Calculations on rhombohedral Co6Nb3Ta4 (R-3m) with DFT (r2SCAN) yield a DOS at EF of 0.91 per eV per atom.
Calculations on tetragonal In5PtZr (P4/mmm) with DFT (r2SCAN) yield a ⟨q_Bader⟩(Zr) of 1.20 e, a ⟨q_Bader⟩(Pt) of -1.30 e and a ⟨q_Bader⟩(In) of 0.02 e.
Calculations on RbLiCrO4 (P63) with DFT (r2SCAN) yield an electron effective mass in the ab plane of 36 m0 and an electron mass parallel to the c-axis of 3.4 m0.
Calculations on tetragonal Mn2K3Br5Cl2 (I4/mmm) with r2SCAN+U+rVV10 shifted to the HSE06 gap yield a n⊥c (λ = 589 nm) of 1.81 and a refractive index along the c axis at 589 nm of 1.78.
With r2SCAN + SOC, we obtain for triclinic C16H32N4O8S2 (P-1) a valence-band spin-splitting energy of 0.00 meV, a spin-splitting coefficient αVB of 0.00 eV Å, a conduction band spin-splitting energy of 0.00 meV and a spin-splitting coefficient α for conduction electrons of 0.00 eV Å.
Calculations on triclinic C8H20N6NiS2 (P-1) with r2SCAN+rVV10 yield an elastic constant C11 of 22.0 GPa, an elastic constant C12 of 8.8 GPa, an elastic constant C13 of 14.7 GPa, an elastic constant C22 of 26.4 GPa, an elastic constant C23 of 8.6 GPa and an elastic constant C33 of 41.7 GPa.
With GW (G₀W₀@r2SCAN), we obtain for orthorhombic Cs3IO5 (Cmcm) a calculated Eg (direct) of 5.06 eV, a renormalisation factor Z at the valence-band maximum of 0.76, a Z_CBM of 0.82, a bandgap calculated with spin–orbit coupling (SOC) of 5.07 eV and a calculated Eg^dir (with SOC) of 5.07 eV.
Calculations on tetragonal AlAuV (P4/nmm) with DFT (r2SCAN) yield a formation energy of -0.3 eV/atom.
Calculations on monoclinic InAu6Cu2 (C2/m) with DFT (r2SCAN) yield a first-neighbor distance r(Cu–Au) of 2.75 Å and a first-neighbor distance r(Au–In) of 2.80 Å.
With r2SCAN+U, we obtain for monoclinic Th2Ce3O9 (Cm) a volume of 16 Å^3/atom.
Calculations on orthorhombic LiMoO6P (Pbcn) with r2SCAN shifted to the HSE06 gap yield a refractive index along the a axis at 589 nm of 1.81, a refractive index along the b axis at 589 nm of 1.89 and a refractive index along the c axis at 589 nm of 1.94.
Calculations on orthorhombic RbMgN2H3 (Pnma) with r2SCAN+rVV10 yield a ⟨q_Bader⟩(Rb) of 0.81 e, a ⟨q_Bader⟩(Mg) of 1.69 e, a ⟨q_Bader⟩(N) of -1.65 e and a ⟨q_Bader⟩(H) of 0.27 e.
With DFT (r2SCAN), we obtain for orthorhombic In4IrSr (Pmma) an ε1 at 633 nm of 1.9 and a dielectric loss factor ε″ at 633 nm wavelength of 34.
Calculations on CaFeIrC2 (Cm) with DFT (r2SCAN) yield a worst-axis ρ0λ of 62.0 ×10⁻¹⁶ Ω m².
With DFT (r2SCAN), we obtain for orthorhombic CoErC2 (Amm2) an ωp of 2.29 eV, a root mean square (RMS) electron velocity on the Fermi surface of 2.55 ×10⁵ m/s, a ρ·λ of 25.9 ×10⁻¹⁶ Ω m², a lowest Drude plasma frequency of 2.07 eV, a largest principal plasma frequency of 2.59 eV and a best-axis ρλ of 18.9 ×10⁻¹⁶ Ω m².
Calculations on orthorhombic Cu4U3Ge4 (Immm) with DFT (r2SCAN) yield a U 6d PDOS per atom integrated over occupied states of 2.8, an occupied U 6d band center relative to the Fermi level of -3.10 eV, a U 5f PDOS per atom integrated over occupied states of 3.0, an occupied U 5f band center relative to the Fermi level of -0.58 eV, a Cu 3d PDOS per atom integrated over occupied states of 9.7 and an occupied Cu 3d band center relative to the Fermi level of -3.42 eV.
Calculations on AgSeO4 (C2/c) with DFT (r2SCAN) yield an elastic constant C44 of 12.8 GPa, an elastic constant C55 of 31.7 GPa, an elastic constant C66 of 15.4 GPa, an elastic constant C15 of -17.7 GPa, an elastic constant C25 of 7.4 GPa and an elastic constant C35 of -6.8 GPa.
With DFT (r2SCAN), we obtain for orthorhombic Ti5CaO11 (Pnma) a Bader volume averaged over Ca sites of 12.2 Å³, a Bader volume averaged over Ti sites of 7.0 Å³ and a Bader volume averaged over O sites of 14.0 Å³.
Calculations on monoclinic LaCaSr2Te4 (P2/m) with r2SCAN+rVV10 yield an ωp of 2.86 eV, a root mean square (RMS) electron velocity on the Fermi surface of 6.03 ×10⁵ m/s, a ρ·λ of 36.4 ×10⁻¹⁶ Ω m², a lowest Drude plasma frequency of 2.68 eV, a largest principal plasma frequency of 3.00 eV and a best-axis ρλ of 33.7 ×10⁻¹⁶ Ω m².
Calculations on Rb2NaScBr6 (I4/m) with r2SCAN+rVV10 shifted to the HSE06 gap yield a n∞ of 1.78, an ε∞ of 3.15, a refractive index at 589 nm of 1.82, a long-wavelength Δn of 0.001, a 589 nm birefringence of 0.000 and an Abbe value of 26.
With r2SCAN + SOC, we obtain for rhombohedral CrPHS (R3m) a valence-band spin-splitting energy of 68 meV and a conduction band spin-splitting energy of 3 meV.
Calculations on monoclinic Sc2BiRb3Se6 (C2/m) with r2SCAN + SOC yield a valence-band spin-splitting energy of 0.00 meV, a spin-splitting coefficient αVB of 0.00 eV Å, a conduction band spin-splitting energy of 0.00 meV and a spin-splitting coefficient α for conduction electrons of 0.00 eV Å.
Calculations on rhombohedral Zn8AuMg3 (R3m) with DFT (r2SCAN) yield an ωp of 5.26 eV, a root mean square (RMS) electron velocity on the Fermi surface of 8.48 ×10⁵ m/s, a ρ·λ of 15.9 ×10⁻¹⁶ Ω m², a lowest Drude plasma frequency of 5.17 eV, a largest principal plasma frequency of 5.44 eV and a best-axis ρλ of 15.2 ×10⁻¹⁶ Ω m².
Calculations on monoclinic C4H14CuK2N6O8 (P21/c) with r2SCAN+rVV10 yield a formation energy of -0.8 eV/atom.
With r2SCAN+U shifted to the HSE06 gap, we obtain for monoclinic NiCaGe2O6 (P21/c) a refractive index n for 589 nm light polarised normal to (001) of 1.86, a refractive index along the b axis at 589 nm of 1.86 and a refractive index along the a axis at 589 nm of 1.89.
With DFT (r2SCAN), we obtain for triclinic SrGa2Se4O12 (P-1) a Ga 4s PDOS per atom integrated over occupied states of 0.5, a mean energy of the filled gallium 4s states measured from the valence band edge of -6.74 eV, a Ga 4p PDOS per atom integrated over occupied states of 0.8, a mean energy of the filled gallium 4p states measured from the valence band edge of -4.70 eV, a Se 4p PDOS per atom integrated over occupied states of 2.1 and a mean energy of the filled selenium 4p states measured from the valence band edge of -4.76 eV.
Calculations on hexagonal ZnCsF3 (P63/mmc) with DFT (r2SCAN) yield a first-neighbor distance r(Zn–F) of 2.04 Å and a first-neighbor distance r(Cs–F) of 3.14 Å.
With r2SCAN+rVV10, we obtain for LiMgInBr6 (P-31c) an EFG tensor eigenvalue Vzz for Br of -23.3 ×10²¹ V/m², a Br quadrupolar asymmetry parameter ηQ of 0.89, a Br quadrupolar coupling constant CQ (absolute value) of 174 MHz and a position of the highest-frequency peak in the bromine NQR spectrum of 97.7 MHz.
With r2SCAN+U, we obtain for orthorhombic CoAgRb2O4 (Amm2) a formation energy of -1.1 eV/atom.
With DFT (r2SCAN), we obtain for cubic PtNiV6 (Pm-3) an ε1 at 633 nm of -12 and a dielectric loss factor ε″ at 633 nm wavelength of 43.
With DFT (r2SCAN), we obtain for MgPtAsO6 (P-31c) a rigidity modulus of 78.0 GPa, an E of 199 GPa, a Poisson coefficient of 0.28, a theoretical density of 6.86 g cm⁻³, a bulk modulus B of 134 GPa and a universal anisotropy of 0.59.
Calculations on orthorhombic Al2Sr3Ge2 (Immm) with DFT (r2SCAN) yield an ωp of 2.32 eV, a root mean square (RMS) electron velocity on the Fermi surface of 4.63 ×10⁵ m/s, a ρ·λ of 44.3 ×10⁻¹⁶ Ω m², a lowest Drude plasma frequency of 0.72 eV, a largest principal plasma frequency of 2.95 eV and a best-axis ρλ of 25.3 ×10⁻¹⁶ Ω m².